When KCr$_{3}$O$_{8}$ [#12] (under uniaxial strain of +1% in the [001] direction) is calculated with DFT (PBEsol) (remark: doubtful: the gap is so narrow that the bands may be inverted), the mean electron mass is 1.05 m_e.

When BaO [#129] is calculated with vdW-DF-cx, the mean electron mass is 0.67 m_e. In the lab, BaO (phase not stated) shows an electron mass of 0.59 m_e (600 K, Hall mobility).

When SnGeSi$_{2}$O$_{8}$ [#1] is calculated with DFT (PBE), the mean electron mass is 0.63 m_e.

When Hf₂SrBaO₆ [Imm2, #44] (+2.25% shear strain between [100] and [010]) is calculated with r2SCAN meta-GGA, the mean electron mass is 0.58 m_e.